Computed values

At the harmonic transition-state theory on r2SCAN+rVV10//rev-vdW-DF2 level, the dissociation of Mo(NH3)(PF3)* into Mo(PF3)* and NH3* on Mo/N-terminated β-Mo2N(001) (remark: the same calculation in rev-vdW-DF2 missed its lab check on barriers; the program warned about an electronic state) shows a log10 of the reverse rate constant in s⁻¹ at 300 °C, per site at unit coverages of 9.3.
At the harmonic transition-state theory on optB88-vdW//rev-vdW-DF2 level, dissociation of adsorbed SiCl3I into SiCl3* and I* on Si-terminated TaSi2(10-12) (remark: the same calculation in rev-vdW-DF2 missed its lab check on barriers; the surface itself rearranges) shows a log10 of the reverse rate constant in s⁻¹ at 300 °C, per site at unit coverages of -1.7.
According to harmonic transition-state theory on rev-vdW-DF2, MoF3* → MoF2* + F* on the Si-terminated tetragonal MoSi2(112) surface (remark: this method missed its lab check on barriers; the surface itself rearranges; further bonds break past the saddle) has a log10 of the reverse rate constant in s⁻¹ at 300 °C, per site at unit coverages of 9.0.
At the harmonic transition-state theory on RPBE//rev-vdW-DF2 level, the splitting of CH3* into CH2* and H* on the (110) face of molybdenum already carrying 7.1 CH3 per square nanometer (1.12 nm² cell) (remark: the layer rearranges into a higher form than its reference, and a lower one may exist) shows a log10 of the reverse rate constant in s⁻¹ at 300 °C, per site at unit coverages of 5.4.
At the harmonic transition-state theory on optB88-vdW//rev-vdW-DF2 level, the elementary step AlHF* + * → AlF* + H* on Rh(111) (remark: the same calculation in rev-vdW-DF2 missed its lab check on barriers) shows a log10 of the reverse rate constant in s⁻¹ at 300 °C, per site at unit coverages of 12.7.
According to harmonic transition-state theory on RPBE//rev-vdW-DF2, HCOOH* + F* -> HCOO* + HF* on Ru (0001) has a log10 of the reverse rate constant in s⁻¹ at 300 °C, per site at unit coverages of 9.7.
At the harmonic transition-state theory on optB88-vdW//rev-vdW-DF2 level, the reaction Cu(acac)2* → Cu(acac)* + acac* on Al-terminated θ-CuAl2(001) (acac: acetylacetonate) (remark: the same calculation in rev-vdW-DF2 missed its lab check on barriers; the surface itself rearranges; the saddle has no imaginary mode on a rigid slab; it probably has a faster way to split) shows a log10 of the reverse rate constant in s⁻¹ at 300 °C, per site at unit coverages of -3.1.
According to harmonic transition-state theory on rev-vdW-DF2, *Al(CH3)2Cl + *TaCl5 → *Al(CH3)2Cl2 + *TaCl4 on Al-terminated Al3Ta(110) (remark: this method missed its lab check on barriers; the program warned about an electronic state; further bonds break past the saddle) has a log10 of the reverse rate constant in s⁻¹ at 300 °C, per site at unit coverages of 1.1.
According to harmonic transition-state theory on rev-vdW-DF2, CHCHCCHC* decomposition to CHCCCHC* + H* on the Si termination of C49-TiSi2(021) in the a < c < b cell setting (remark: this method missed its lab check on barriers; the surface itself rearranges; the saddle has no imaginary mode on a rigid slab) has a log10 of the reverse rate constant in s⁻¹ at 300 °C, per site at unit coverages of 2.3.
According to harmonic transition-state theory on r2SCAN+rVV10//rev-vdW-DF2, dissociation of adsorbed PF3 into PF2* and F* on Al-terminated RuAl(100) (remark: the same calculation in rev-vdW-DF2 missed its lab check on barriers; the saddle has no imaginary mode on a rigid slab) has a log10 of the reverse rate constant in s⁻¹ at 300 °C, per site at unit coverages of 7.5 and a log10 of the reactive sticking probability at 300 °C of 0.0.
According to harmonic transition-state theory on r2SCAN+rVV10//rev-vdW-DF2, the elementary step Al(CH3)2ClF* + TiF3* → Ti(CH3)F3* + Al(CH3)ClF* on the Al-terminated (110) surface of γ-TiAl (remark: the same calculation in rev-vdW-DF2 missed its lab check on barriers; the saddle is only one stage's, and another may be higher; the barrier may be too low, as DFT didn't follow the whole path; DFT didn't follow the whole path; the slab's lower magnetic state isn't used) has a log10 of the reverse rate constant in s⁻¹ at 300 °C, per site at unit coverages of 1.0.
According to harmonic transition-state theory on RPBE//rev-vdW-DF2, the surface reaction PtCl2(CO)2(a) → PtCl2(CO)(a) + CO(a) over Si-terminated PtSi(011) (axes b < a < c) (remark: it probably has a faster way to split; only an estimate, as no saddle converged) has a log10 of the reverse rate constant in s⁻¹ at 300 °C, per site at unit coverages of 2.9 and a log10 of the reactive sticking probability at 300 °C of -2.8.
At the harmonic transition-state theory on RPBE//rev-vdW-DF2 level, dissociation of adsorbed SiHI3 into SiHI2* and I* on Si-terminated CoSi2(111) shows a log10 of the reverse rate constant in s⁻¹ at 300 °C, per site at unit coverages of -2.0 and a log10 of the reactive sticking probability at 300 °C of -12.8.
At the harmonic transition-state theory on r2SCAN+rVV10//rev-vdW-DF2 level, the reaction CCHCHCHCCC* → CCHCHCHC* + C2* on Al/Co-terminated CoAl(110) (remark: the same calculation in rev-vdW-DF2 missed its lab check on barriers; the energy of spin polarization is rev-vdW-DF2's; the program warned about an electronic state; the slab's lower magnetic state isn't used) shows a log10 of the reverse rate constant in s⁻¹ at 300 °C, per site at unit coverages of 4.0.
At the harmonic transition-state theory on RPBE//rev-vdW-DF2 level, dissociation of adsorbed CH3CH2CH3 into CH3CH2CH2* and H* on Si-terminated NbSi2(10-12) shows a log10 of the reverse rate constant in s⁻¹ at 300 °C, per site at unit coverages of 0.0 and a log10 of the reactive sticking probability at 300 °C of -17.0.